S substituting for Si in atomic plane 3 of the interface between amorphous Ti0.33(Si,Ge)0.67 and Si0.5Ge0.5 (site 1, coordinated by 3 Ge and 1 Si, sample 4) / r²SCAN (VASP, relaxed, k points: 4) / segregation energy from the bulk: -1.09 eV / shift of the electron barrier: -0.483 eV / volume added by the dopant: 1.31 Å³